Calculations on MgTl2Se4 in R-3m with DFT-LDA yield a bulk modulus B of 42 GPa.

Calculations on Sc2CuIn in P4/mmm with SG4 yield a bulk modulus B of 84 GPa.